Within r2SCAN+rVV10, GaEt3 adsorbed on bare Mo(110) (coverage 0.89 per nm², intact) (remark: at best metastable, as a reacted form is lower in r2SCAN+rVV10) is found to have a surface deformation energy of 0.21 eV, a deformation energy of the adsorbate of 0.67 eV, an interaction energy between the deformed adsorbate and the deformed surface of -3.32 eV and a nonlocal vdW term of the adsorption energy of -0.84 eV.

Within LDA on r2SCAN+rVV10 geometries, a free-standing HfO2 slab (parent phase: tetragonal P42/nmc, orientation: (001), cation layers: 6) (indexed on a 3.6 × 3.6 × 5.2 Å cell, with 1 × (O added as a peroxide) on each face per 25 Å² cell) (remark: not checked against measurements) is found to have a polymorph energy of the bulk from which the slab was cut, measured from the monoclinic (P21/c) bulk of 114.6 meV per cation.

Within r2SCAN ΔSCF on r2SCAN+rVV10 geometries, a C atom (bonded to 3 H and Si; one of 3 alike) of intact adsorbed SiMe3Cl on a-InGaZnO4 (6.9 OH/nm²) (coverage 0.86 per nm²) (remark: not checked against measurements; one small patch, and a learned potential made the glass; the surface is metastable, as it has a lower form; partly dissociated, with a bond stretched by over 18%; at best metastable, as a reacted form is lower) is found to have a C 1s core-level shift with respect to C bound to 3 H and Si in gaseous trimethylchlorosilane of -1.41 eV, an initial-state part of the C 1s shift (relative to C bonded to 3 H and Si in gaseous SiMe3Cl) of -0.31 eV and a final-state (screening) part of the C 1s shift (relative to C bonded to 3 H and Si in gaseous SiMe3Cl) of -1.10 eV.

the aqueous cleavage of the Si-Si bond of SiH3-SiH3 (a cluster model of silicon) by OH⁻ with N(CH3)4⁺ (3 further explicit waters, etchant at 1 mol/L, its parts already together, associative path) was studied in ωB97M-V/SMD//B3LYP-D4 (remark: this method missed its lab check), where its Gibbs free energy of the reactant complex relative to the separated reactants at 25 °C equals 22.0 kJ mol⁻¹, its ΔG‡(TS1) vs. separated reactants (Si–O formation, 25 °C) equals 41.6 kJ mol⁻¹, its free-energy difference at 25 °C (first intermediate, an adduct, minus separated reactants) equals 29.8 kJ mol⁻¹, its ΔG_TS2 (Si-Si breaking, T = 25 °C, relative to the free reactants) equals 30.9 kJ mol⁻¹, its Gibbs free energy of the second intermediate (bond cleaved, new group on the central atom) relative to the separated reactants at 25 °C equals 16.5 kJ mol⁻¹ and its Gibbs free energy change at 25 °C from the isolated reactants to the third transition state (transfer of hydrogen) equals 17.9 kJ mol⁻¹.

Within r2SCAN+rVV10, w-AlN:In with In at 8.33% of cation sites ((0001) film at -2% biaxial strain, one quasi-random Al44In4N48 cell, uniform polarization reversal through the layered hexagonal structure) is found to have an average anion displacement relative to the cations of 1.267 Å and an effective charge per anion over the polarization reversal path of -2.92 e.

The reaction [C5H9O2]* + HfCl4 → Cl* + [C5H9O2]HfCl3* at a full inhibitor layer of pivalic acid (bound by tBuCOOH → C5H9O2* + ½ H2; 3.8 per nm²), less one molecule per cell, on Ru(0001) (clean surface) (1.57 nm² cell, gas at 10 Pa) was studied in transition-state theory on rev-vdW-DF2//r2SCAN+rVV10 (remark: not checked against measurements; an upper limit; with estimated vibrations), where its log10 γ (γ = reaction probability per collision) at 250 °C equals 0.0.

the gas-phase reaction Hf(NHtBu)(NMe2)3 → Hf(NMe2)3 + NHtBu was studied in PBE0-D3(BJ) (remark: not checked against measurements), where its ΔH_diss(298 K) of the bond equals 407.7 kJ mol⁻¹ and its molar reaction entropy Δ_rS_m at 298 K and 1 bar equals 193 J/(mol K).

Within r2SCAN+rVV10, HCl adsorbed on AlN(0001), with NH2 on three in four of the top Al atoms and NH3 on the rest (coverage 1.00 per nm², reacted: split into Cl (unbound) and H (on N), 1 Cl-H bond opened) (remark: not checked against measurements; the slab has an unscreened polarization field; other products may be lower) is found to have a reactive chemisorption energy, gas-phase reference (negative = exothermic) of -1.20 eV.

N on O's site next to a vacancy of O in monoclinic ZrO2 (space group P21/c) (charge 0, spin 1/2, on the O site with 4 Zr at a mean 2.21 Å and the O site with 3 Zr at a mean 2.09 Å, about C1 symmetry, nucleus: Zr with 6 O at 2.04 to 2.27 Å, with the most spin) was studied in PBEsol on HSE06 geometries (remark: not checked against measurements), where its e²qQ/h (⁹¹Zr) equals -52.6 MHz.

interstitial O at the Σ3 (111)[1-10] symmetric tilt grain boundary in CsCl-type NiAl (1.76 solute atoms per nm²) was studied in r²SCAN (remark: not checked against measurements), where its ΔE_seg, most stable site, referenced to the like site in bulk NiAl (negative for binding) equals -1.41 eV.

zinc blende GaN doped with 37.5% Sc on the cation sites (stress-free, one quasi-random Ga30Sc18N48 cell) was studied in LDA, where its a-axis lattice parameter equals 4.587 Å.

Within rev-vdW-DF2//r2SCAN+rVV10, SF6 adsorbed on β-Si3N4(0001) with 6.0 NH2 and 6.0 NH per nm² (coverage 0.67 per nm², intact) (remark: not checked against measurements) is found to have a ΔE_ads (negative means binding) of -0.19 eV.

Within RPBE//r2SCAN+rVV10, the etch step *GaCl + HCl(g) → *GaCl-Cl + H (on 1 N) (HCl splitting its H-Cl bond) on GaN(0001), with three Cl for every four top Ga atoms (at a site where one N atom starts bonded to Ga at 1.93, Ga at 1.94, Ga at 1.95, Ga at 1.98 Å, 1.05 nm² cell) (remark: not checked against measurements; a higher saddle may lie on the way; a lower path may exist; the polar slab has an unscreened field; the saddle covers only a later part of the step) is found to have a forward activation barrier starting from the adsorbed reactant of 2.98 eV, an E_TS − E_separated reactants of 3.03 eV and an effective barrier, defined as the largest rise from any state to a later state of 3.03 eV.

Within r2SCAN-D4/SMD//B3LYP-D4 with 12 explicit outer waters, the aqueous equilibrium [Ag(CN)3]²⁻ + CN⁻ ⇌ [Ag(CN)4]³⁻ (ligand, in any protonation state: cyanide) (remark: the same calculation in ωB97M-V/SMD missed its lab check; the method's mean absolute error on like measurements is 1.9 log units) is found to have a base-10 logarithm of the binding constant K at 25 °C of -4.5.

An O atom (bonded to 3 In; 2.81 Å from the defect) at interstitial H (charge -1; as H on metal; nearest metals In at 1.8 Å, In at 1.9 Å, In at 3.2 Å, In at 3.3 Å and In at 3.4 Å) in amorphous In2O3 was studied in r²SCAN (remark: such values missed their lab check; a learned potential made the glass; usually not the lowest form at this charge; includes a lasting rearrangement of the glass), where its ¹⁷O C_Q equals 4.47 MHz and its quadrupolar asymmetry parameter η_Q equals 0.46.

Within HSE06-D3(BJ)//r2SCAN+rVV10, the reaction Ti* + CH3COOH(g) → Ti(CH3COO)* + H* (on O) at a top Ti atom (originally bonded to 5 O) on clean rutile TiO2(110) surface (1.15 nm² cell) (remark: not checked against measurements; sensitive to the slab's thickness) is found to have a reaction energy of the ligand's uptake of -2.24 eV.